DFT results

ωB97X-D3(BJ) gives the gas-phase reaction Si(CH3)3(OCH3) + SiH3OH → Si(CH3)3(OSiH3) + CH3OH (second reactant: a molecular model of a lone silanol, in its smallest model; surface modeled: silica) a reacting Si-O bond length in reactant 1 of 1.66 Å, a Mayer bond order (MBO) of the reactive Si–O bond in the first reactant of 1.12, a Hirshfeld partial charge on the Si atom of the first reactant of 0.43 e, a d(H–O) of the reacting bond in the second reactant of 0.96 Å and a H–O Mayer bond order in the second reactant (reacting bond) of 0.94.
HSE06 predicts that Ga-site Mg in zincblende GaAs (remark: not checked against measurements) has a most positive stable charge of 0.00 e and a lowest value of q among the stable charge states of -1 e.
rev-vdW-DF2 gives O incorporated interstitially just under the mixed Al–Ir termination of IrAl(110) (the most weakly bound atom of an adsorbed layer of 9.8 O atoms/nm² (5 per cell), with the others left on the surface, most stable site up to 2.15 Å deep) an O height above the topmost atoms of the clean surface of -0.26 Å, a r(O–nearest Al) of 1.87 Å, a r(O–nearest Ir) of 2.06 Å, a distance d_O–O to the nearest neighbouring O of the overlayer of 2.45 Å and an atoms-in-molecules (AIM) charge of oxygen of -1.26 e.
ωB97X-D3(BJ) gives gaseous Mo(MeCp)⁺ (triplet, cation of: (methylcyclopentadienyl)molybdenum) a zero point energy (ZPE) of 3.053 eV.